Simulation summary

| Compound | Symmetry | Functional | Resistivity ρ at 300 K [μΩ-cm] |
|---|---|---|---|
| Au2InGa2 | P63/mmc | r²SCAN | 12.0 |
| Tm4Ir7Ge6 | Im-3m | r²SCAN | 39.4 |